ZnTlGaO4 (R3m), at 3 GPa by GGA-PBEsol → mean electron effective mass 0.13 electron masses
HfVS4 (P-6m2) by WC → density of states within about 0.2 eV of the Fermi level 0.337 states/eV per atom, spin polarisation near the Fermi level -52.89 %, largest spin moment on one atom 0.807 μB
MgAl3B8 (C2/m, monoclinic) by GGA-PBEsol → density 3.086 g/cm³, mean distance to the nearest neighbour 1.948 Å, lattice constant a 10.44 Å, lattice constant b 6.554 Å, lattice constant c 7.976 Å, β of the conventional cell 130.9 °
TaNbBi2 (Imm2, orthorhombic) by PET-MAD-S 1.6 (machine-learned potential) → volume 23 Å³ per atom
Na2H2OSe (Pm, monoclinic) by HSE06@PBE → theoretical band gap 3.4 eV
TaW5 (P2/m, monoclinic) by RPBE → theoretical band gap 0.0 eV
Mn2TeSe (P3m1, trigonal), magnetic moments reversed on every other (11-20) plane by optB88-vdW → largest spin moment on one atom 4.441 μB, energy relative to the ferromagnetic start -213.7 meV per Mn atom
InGaP2 (Pmmn, orthorhombic) by r²SCAN → theoretical band gap 0.0 eV [expt.: InGaP2 (phase not stated): band gap 1.86 eV (lattice-matched to GaAs; varies with ordering)]
Sr3NiVO7 (I4mm, tetragonal) by r²SCAN → largest spin moment on one atom 0.970 μB
ScGa2Al2N5 (C2/m) by PET-OMat-S (machine-learned potential) (remark: without LO-TO splitting) → highest zone-center phonon frequency 676 cm⁻¹
NbVW2Ge4Si4 (Pmmm), +2.25% shear strain between [010] and [100] by PET-OMat-S (machine-learned potential) → energy relative to the unstrained cell 1.670 meV/atom, shear stress 1.599 GPa
Ti3VSi3Ge (Pm) by PET-OMat-S (machine-learned potential) → shear modulus (Hill average) 76.66 GPa, Young's modulus (Hill average) 195.1 GPa
Fe3Co2Pt (P-3m1) by GGA-PBE → density of states within about 0.2 eV of the Fermi level 1.088 states/eV per atom, spin polarisation near the Fermi level -74.01 %, largest spin moment on one atom 2.849 μB
AuCuV2Se4 (P-6m2, hexagonal), pressure: 10 GPa by GGA-PBE → change in volume -11.12 %
MgSn7O8 (I4mm), +5.4% shear strain between [100] and [001] by PBE+D3(BJ) → energy relative to the unstrained cell 2.873 meV/atom, shear stress 0.975 GPa
NaBa2Ta3O10 (P4/mmm, tetragonal) by BLYP (remark: doubtful: it includes the strain energy of another functional's geometry) → formation energy -3.1 eV per atom